Computed values

Within LAK on r2SCAN geometries, an In atom (bonded to 5 O; 3.24 Å from the defect) at interstitial H (charge +1; as a hydroxyl; nearest metals In at 2.4 Å, In at 2.6 Å, In at 2.7 Å, In at 2.9 Å and In at 3.0 Å) in a-In2O3 (remark: such values missed their lab check, which had only other elements; a learned potential made the glass) is found to have a ¹¹⁵In quadrupolar coupling constant C_Q of 195 MHz.
Within rev-vdW-DF2, subsurface interstitial F under the stepped Ir(211) surface (the most weakly bound atom of an adsorbed layer of 9.6 F atoms/nm² (7 per cell), with the others left on the surface, most stable site up to 2.15 Å deep) (remark: this method missed its lab check on pure metals; metastable, as a structure with a displaced host atom lies over 1 eV lower) is found to have an energy difference ΔE with respect to F at the surface adsorption site of 5.22 eV.
solid FeMn(acac)3(hfac)2 (molecular crystal, space group P-1, 2 formula units per primitive cell, an ordered model of a disordered crystal) was studied in rev-vdW-DF2, where its dens. equals 1.705 g/cm^3.
Within HSE06, Ba on Hf's site next to Nb on Hf's site in monoclinic HfO2 (P21/c) (charge -2, spin 1/2, about C1 symmetry, nucleus: Nb with 7 O at 1.92 to 2.38 Å, part of the defect and with the most spin) is found to have a local spin population from Voronoi analysis of 0.755 electrons, a N_s↑ − N_s↓ in the atom's PAW sphere of 0.005 electrons, a p-projected spin magnetization within the atom's PAW sphere of 0.006 electrons and a d-projected spin magnetization within the atom's PAW sphere of 0.735 electrons.
Within r2SCAN+rVV10//rev-vdW-DF2, Rh(acac)(cod) adsorbed on Rh(111) precovered with 4.5 C2H5 per nm² (1.57 nm² cell, acac: acetylacetonate, cod: 1,5-cyclooctadiene) (remark: the same calculation in rev-vdW-DF2 missed its lab check on clean surfaces; the slab's lower magnetic state isn't used; it binds differently on the clean surface) is found to have an adsorption energy difference from the bare surface (positive if weaker) of 2.35 eV.
A fluorine–phosphorus defect pair (FO–PSi) in HfSiO4 (I41/amd) (charge -1, spin 1/2, about C1 symmetry, nucleus: Si with 4 O at 1.66 to 1.74 Å and 1 P at 2.45 Å, 2.45 Å from the atom with the most spin) was studied in DD-PBE0 on HSE06 geometries (remark: this charge is never the stable one), where its local spin population from Voronoi analysis equals 0.034 electrons.
an H interstitial near the SiO2/GaN(1-100) interface (5.3 Å into the GaN from interface 1, bonded to 1 N at charge +1, bonded to 3 Ga at charge -1) was studied in HISS (remark: one site in one model; one charge is only metastable; its depth differs with its charge; the same calculation in HSE06 missed its lab check), where its Fermi level position above the GaN VBM where the stable charge state changes between +1 and 0 equals 4.18 eV.
Within LAK on r2SCAN geometries, an O atom (bonded to 1 In and 3 Zn; 3.64 Å from the defect) at interstitial H (charge -1; as H on metal; nearest metals Zn at 1.7 Å, Ga at 1.9 Å, Zn at 2.4 Å, Ga at 2.5 Å and In at 3.4 Å) in amorphous In-Ga-Zn oxide (In:Ga:Zn = 1:2:1) (remark: such values missed their lab check; a learned potential made the glass; usually not the lowest form at this charge) is found to have a NQCC C_Q for ¹⁷O of -2.28 MHz.
Within RPBE ΔSCF on r2SCAN+rVV10 geometries, a surface W atom (bonded to 10 W, and to C and Al of the adsorbate; 0.1 Å above the adsorbate-free surface's top heavy atom) beside intact adsorbed AlMe2Cl on bare W(110) slab (coverage 0.88 per nm²) (remark: its lab check passed, but had no case like this; at best metastable, as a reacted form is lower) is found to have a W 4f7/2 binding energy (referenced to the Fermi level, calibrated to one measured line) of 31.31 eV and a binding energy offset of the tungsten 4f7/2 photoemission peak from the substrate's own peak of -0.08 eV.
atomic I adsorbed on Si-terminated NbSi2(10-12) precovered with 3.9 N(CH3)2 per nm² (1.53 nm² cell) was studied in rev-vdW-DF2, where its shortest adsorbate-to-substrate I–Si bond distance equals 2.77 angstrom and its shortest adsorbate-to-substrate I–Nb bond distance equals 2.95 angstrom.
The Te primary knock-on atom (PKA) in Sb2Te3 (tetradymite structure, bonded to 6 Sb, 140-atom cell at 0 K, at r2SCAN+rVV10's lattice, kicked along [0.66 -1 0.34 -0.02], 48° from pointing at a bonded neighbour, on a line that passes 0.9 Å from the Te atom 4.2 Å ahead, one trajectory after a recoil of 15.7 eV) was studied in r2SCAN molecular dynamics, where its number of antimony vacancies remaining equals 0.00, its number of tellurium vacancies remaining equals 1, its number of surviving interstitials, off-site atoms and antisites equals 4, its number of same-species replacements equals 0.00 and its final distance of the primary recoil atom from its original lattice site equals 3.7 angstrom.
A nitrogen-for-oxygen substitution (NO) in anatase TiO2 (net spin 1 μB at charge +6 and 0 μB at charge +5, in a metastable form at charge +5) was studied in HSE06 (remark: it has rearranged away from the named sites; one charge is never the lowest (negative U); an unsure charge correction; such values missed their lab check), where its reorganization energy in charge state +6, from the optimized geometry of charge state +5 equals 1.67 eV, its Huang–Rhys factor in charge state +6, starting from the geometry of charge state +5 equals 49, its effective vibrational energy ħΩ of the charge +6 state along the +6/+5 configuration coordinate equals 30 meV, its reorganization energy in charge state +5, from the optimized geometry of charge state +6 equals 1.84 eV, its Huang–Rhys factor in charge state +5, starting from the geometry of charge state +6 equals 45 and its effective vibrational energy ħΩ of the charge +5 state along the +6/+5 configuration coordinate equals 37 meV.